Compound  Case  Theory  Remark  Result
bare (110)-oriented tantalum surface  surface Ta atom (bonded to H and 10 Ta; level with the adsorbate-free surface's top heavy atom; one of 2 alike) beside reacted iPrOH (split into C3H7O (on Ta) and H (on Ta)), coverage 0.81 per nm²  PBEsol ΔSCF on r2SCAN+rVV10 geometries  other products may be lower  Ta 4f7/2 core-level binding energy (CLBE, Fermi-level reference, aligned to one measured peak) 21.99 eV; ΔE_B(Ta 4f7/2) relative to the substrate line 0.42 eV
bare θ-TaN(0001), ending in Ta  surface Ta atom (bonded to 3 N, and to O and C of the adsorbate; level with the adsorbate-free surface's top heavy atom; Ta-N 2.22 to 2.26 Å, Ta-adsorbate O 2.22 Å, Ta-adsorbate C 2.25 Å) beside reacted acetic acid (split into C2H3O (on Ta), O (on Ta) and H (on Ta)), coverage 1.12 per nm²  RPBE ΔSCF on r2SCAN+rVV10 geometries  its lab check passed, but had no case like this; the surface is metastable, as it has a lower form; its calibration, in a metal, may not carry over; other products may be lower  Ta 4f7/2 core-level binding energy (CLBE, Fermi-level reference, aligned to one measured peak) 22.81 eV